First-principles data

compound, space group, system, functional, remark, result
HfO4Zr, #7, "N_i defect, polar orthorhombic phase, Hf and Zr in alternate (001) planes, charge +1, C1 symmetry", PBEsol at r2SCAN's lattice, -, bond length N-O (the shortest at the defect) 1.403 Å
gas-phase dissociative electron attachment e⁻ + Sb(vinyl)3 → Sb(vinyl)2⁻ + C2H3, -, -, PBE0-D3(BJ)//ωB97X-D3(BJ), not checked against measurements, thermochemical threshold energy at 0 K 1.30 eV
Si2V, #180, "hop of a host Si atom into an adjacent Si vacancy, 2.47 Å jump with fractional vector 0.33, 0.16, 0.33", r2SCAN + a wind-force scattering model, this method missed its lab check; its sign is often wrong in transition metals, "electron-wind coefficient K, the wind's effective charge times the resistivity (negative if pushed along the electron flow) (current along the jump) -44 μΩ cm; electron-wind coefficient K, the wind's effective charge times the resistivity (negative if pushed along the electron flow) (current along c) -25 μΩ cm; electron-wind coefficient K, the wind's effective charge times the resistivity (negative if pushed along the electron flow) (current across c) -98 μΩ cm"
a-TiO2 (4.1 OH/nm²), -, "tetrakis(tert-butoxo)hafnium adsorbed, 1.46 nm² cell, gas at 10 Pa", transition-state theory on optB88-vdW//r2SCAN+rVV10, not checked against measurements; crowded by its periodic images; one patch of a glass that a learned potential made, "log10 of the equilibrium fractional coverage by the intact molecule, ignoring reactions (250 °C) 0.0"
the aqueous equilibrium [Zr(C2H3O2)(OH)3(H2O)2] ⇌ [Zr(C2H3O2)(OH)4(H2O)]⁻ + H⁺, -, "ligand, in any protonation state: acetate", LC-ωPBE-D3(BJ)/SMD//B3LYP-D4 with no outer waters and a literature proton hydration energy, the same calculation in ωB97M-V/SMD missed its lab check; the method's mean absolute error on like measurements is 4.1 log units, pKa at 25 °C 9.1
monoclinic HfO2, -, "B_Hf defect, charge 0, spin 1/2, about C1 symmetry, nucleus: Hf with 7 O at 2.03 to 2.23 Å, 2.23 Å from the atom with the most spin", r2SCAN on HSE06 geometries, -, net spin on the atom (in its Voronoi cell) -0.006 electrons
"Tl-doped SiGe (F-43m, 7.3×10²⁰ cm⁻³, 3.12% of Si sites substituted)", -, "ordered alloy, periodic array of neutral dopants, at the undoped r2SCAN lattice, no spin-orbit coupling", LAK on r2SCAN geometries, the same calculation in HSE06 missed its lab check, theoretical change in the band gap (undoped host with as many holes in jellium) 0.015 eV; optical effective mass (undoped host with as many holes in jellium) 0.335 m_e; unscreened plasma energy (undoped host with as many holes in jellium) 1.74 eV
the gas-phase reaction BH2(OMe) → BH3 + HCHO, -, -, transition-state theory on PBE0-D3(BJ)//ωB97M-V, not checked against measurements; the saddle lies below the separated products, log10 of the high-pressure rate constant in s⁻¹ (200 °C) -12.5; log10 of the high-pressure rate constant in s⁻¹ (300 °C) -7.8; log10 of the high-pressure rate constant in s⁻¹ (400 °C) -4.6